DFT results

Calculations on tetragonal Fe$_{4}$H (I$\bar{4}$2m) (transition: Curie) with PBE force theorem, mean field yield a Curie point from molecular-field theory with force-theorem exchange constants of 2084 K. With PBE force theorem, mean field, we obtain for cubic Mn$_{2}$Ni$_{6}$H (Fm$\bar{3}$m) (transition: Curie) a Curie point from molecular-field theory with force-theorem exchange constants of 1073 K. With PBE force theorem, mean field, we obtain for tetragonal VMnNi$_{2}$Sb$_{2}$ (I$\bar{4}$2d) (transition: Curie) a Curie point from molecular-field theory with force-theorem exchange constants of 606 K.